Computed values

Sc3N2S (P63/mmc, #194) by r²SCAN -> bulk modulus 166 GPa